Calculated properties

Within PET-MAD-S 1.6 (machine-learned potential), BiRuV (F-43m, No. 216) (remark: without LO-TO splitting) is found to have a highest zone-center phonon frequency of 219 cm⁻¹.
ZnV2N (P63/mmc, No. 194) (at the lattice parameters of Ti2ZnN) was studied in hybrid DFT (HSE06), where its density of states within about 0.2 eV of the Fermi level equals 0.475 states/eV per atom.
Within evGW@r²SCAN, hexagonal gallium(III) sulfide (P61, No. 169) is found to have a theoretical smallest direct gap of 3.763 eV. Experimentally, Ga2S3 (Cc) has a band gap of 2.8 eV.
ZnCdS2 (Pmn21, No. 31) was studied in DFT (PBEsol) (remark: without LO-TO splitting), where its highest zone-center phonon frequency equals 322 cm⁻¹.
Within TM, AgPtW (P4/nmm, No. 129) (ε_biax = +2.4% in the (001) plane, all other strains zero) is found to have a density of states within about 0.2 eV of the Fermi level of 0.409 states/eV per atom, an energy relative to the unstrained cell of 27.79 meV/atom and a mean in-plane stress, positive in tension of 11.07 GPa.
Within DFT (PBEsol), Al2Ca3S6 (R3, No. 146) is found to have a bulk modulus of 28 GPa.
Within DFT (PBEsol), Mg3HgS4 (P-43m) is found to have a lowest optical phonon at the zone centre (negative if imaginary) of 53.17 cm⁻¹, a mean electronic relative permittivity of 5.180, a long-wavelength refractive index (mean over directions) of 2.276 and a birefringence (extraordinary less ordinary index) of 0.000.
HfSH2 (R-3m, No. 166) was studied in r²SCAN+D3(BJ), where its volume equals 11.8 Å³ per atom.
Within DFT (r2SCAN), ScRbO2 (P63/mmc, No. 194) (-1% [1-100] uniaxial strain) is found to have a lowest optical phonon at the zone centre (negative if imaginary) of 69.94 cm⁻¹, a mean electronic relative permittivity of 3.767 and a long-wavelength refractive index (mean over directions) of 1.941.
WNi3TiHf (R3m, No. 160) was studied in SCAN, where its density of states within about 0.4 eV of the Fermi level equals 1.102 states/eV per atom.
rubidium hexafluorotantalate (RbTaF6) (Fm-3m, No. 225) (+1% [001] uniaxial strain) was studied in SG4, where its volume equals 26.8 Å³ per atom.
kotulskite (palladium monotelluride) (P63/mmc, No. 194) was studied in PET-OMat-S (machine-learned potential) (remark: without LO-TO splitting), where its highest zone-center phonon frequency equals 168 cm⁻¹.
Within SevenNet-0 (machine-learned potential), InGa3N4 (P-43m) (+2% uniaxial strain along [110], other dimensions held) is found to have an energy relative to the unstrained cell of 4.293 meV/atom and a uniaxial stress, positive in tension of 5.302 GPa.
Within DFT (r2SCAN), Cu2Ni (P-3m1, No. 164) (+0.75% [11-20] uniaxial strain) is found to have a lowest optical phonon at the zone centre (negative if imaginary) of 106.7 cm⁻¹.
Within r²SCAN+D3(BJ)-ATM, HfSrF6 (Fm-3m, No. 225) (input cell with Fm-3m symmetry) is found to have a formation energy of -4.13 eV per atom.
Ag2CuSr3As3 (R32, No. 155) was studied in hybrid DFT (HSE06), where its longitudinal speed of sound in a polycrystal equals 4.136 km/s, its transverse speed of sound in a polycrystal equals 2.388 km/s and its elastic Debye temperature equals 271.4 K.